Simulation summary

We ran PBE on Co3PdNi2 [P3m1] and found that its near-Fermi-level density of states (DOS, window half-width ≈ 0.2 eV) is 1.127 states/eV per atom, its near-EF spin polarization is -70.69 % and its highest spin moment of any atom is 1.817 μ_B.
When Cs2ClBr [C2/m] (ε_biax = +0.8% in the (001) plane) is calculated with HSE06@PBE, the calculated band-gap energy is 5.53 eV.
We ran MACE-MPA-0 (machine-learned potential) on Pb2AlTaO6 [Fm-3m] and found that its V/N is 12.5 Å³/atom.
We ran PBEsol on HfTi3O8 [P2/m] (remark: doubtful) and found that its effective mass of electrons is 0.87 m₀.
We ran LDA on Y2GaInN4 [Cm] and found that its V/N is 12.7 Å³/atom.
We ran PBE on SrCo2Al9 [P6/mmm] and found that its highest spin moment of any atom is 0.000 μ_B.
We ran PBE on AgIn3 [P4/mmm] (remark: doubtful) and found that its near-Fermi-level density of states (DOS, window half-width ≈ 0.2 eV) is 0.373 states/eV per atom.
When Ga2TeSe [R-3m] is calculated with PET-OMat-S (machine-learned potential), the V/N is 23.8 Å³/atom.